N vacancy with added F near the interface of Al2O3 on GaN(0001), 1.5 Å into the GaN from interface 1, the Ga face, (0001), of GaN against Al2O3
functional: DFT-HSE06
remark: one site in one model; shallow levels aren't counted
equilibrium charge state with E_F = E_VBM of GaN: 2 e
stable charge state at the CBM of GaN: 0.00 e

a Si dangling bond (backed by three N) with P in place of the Si near the interface of Si3N4 on the polar faces of GaN, 1.0 Å into the amorphous Si3N4 from interface 2, the N face, (000-1), of GaN against Si3N4
functional: DFT-r2SCAN
remark: one site in one model; shallow levels aren't counted; a nearby site is lower; a lower state of another sort isn't counted
equilibrium charge state with E_F = E_VBM of GaN: 2 e
stable charge state at the CBM of GaN: 0.00 e